Calculated properties

When Br3 Cs1 Ge1 in P4/mmm, tetragonal is calculated with HSE06 hybrid DFT, the average volume per atom is 34.5 Å3/atom.
When ordered Mg0.5Cd0.25Zn0.25Se in Cm, monoclinic is calculated with PET-MAD-S 1.6 (machine-learned potential), the lowest zone-center optical phonon frequency (negative if imaginary) is 47.45 1/cm.
We ran HSE06 hybrid DFT on ordered SrSb1.5As0.5P in P1, triclinic and found that its average volume per atom is 28.6 Å3/atom.
We ran mBEEF on ScTa2Ga4 in I4/mmm (-1.5% biaxial strain in the (001) plane) and found that its DOS near E_F (about ±0.2 eV) is 0.359 states/eV per atom.